crystal	symmetry	system	functional	remark	result
Sc2VIr5B2	P4/mbm	-	r2SCAN	-	maximum local magnetic moment 1.17 μB; magnetic polarization J 0.00 T; modulus of the electron spin polarization P(EF) 0.00 %; lowest energy among non-FM spin configurations, referenced to FM -9 meV per magnetic atom
PbZrO4 (001) surface	I4_1/a	-	r2SCAN+rVV10	about 0.8 eV less on a face of like energy	semilocal EA 5.40 eV; ionization energy (IE) calculated with a semilocal XC functional 7.45 eV
Nb5GaSn2	I4/mcm	(211) surface	r2SCAN+rVV10	-	surface formation energy 2.32 J m⁻²
WNiP	P-62m	-	r2SCAN	-	volume per atom 12.2 A^3/atom